DFT results

Calculations on TiAsCl (space group P3m1) (under -1% of biaxial strain in the (0001) plane) with PBE+D3(BJ) yield an a-axis lattice constant of 3.422 Å and a unit cell dimension c of 5.941 Å.
Calculations on a two-dimensional crystal of rhombohedral chromium tribromide (2 monolayers) with DFT-LDA yield an electron affinity of 5.13 eV.
Calculations on a (100)-oriented Zn₃O₂S surface (space group Imm2, no. 44) (thickness t = 3.5 Å) with GGA-PBE yield an IP of 6.21 eV.
With MS2, we obtain for a neutral gallium-on-aluminum antisite (Ga_Al) in In₂GaAlN₄ (space group Pm, no. 6) (32-atom cell, μi = μi(pure element)) (remark: doubtful: it includes the strain energy of another functional's geometry) a formation enthalpy of 1.78 eV.
With GGA-PBE, we obtain for Ti₃NbN₄ (space group P4/mmm, no. 123) an a-axis lattice constant of 3.043 Å, a unit cell dimension c of 8.574 Å, a ρ_calc of 6.120 g/cc, an average nearest-neighbor distance ⟨dNN⟩ of 2.115 Å and a smallest interatomic separation of 2.097 Å.
With GGA-PBEsol, we obtain for a neutral hydrogen interstitial (Hᵢ) in HfCo₂ (space group Fd-3m, no. 227) (24-atom host supercell) a greatest distance moved by any host atom of 0.093 Å.
With SevenNet-0 (machine-learned potential), we obtain for an antimony-for-arsenic substitution (Sb_As) (site 2 of 3) in ordered GaP₀.₄As₀.₆ (space group R3m, no. 160) (site fraction 1/12) a substitutional energy of 0.61 eV.
Calculations on a (110)-oriented NiIn₄ surface (space group Ccce, no. 68) (thickness t = 10.9 Å) with GGA-PBE yield a workfunction of 3.74 eV.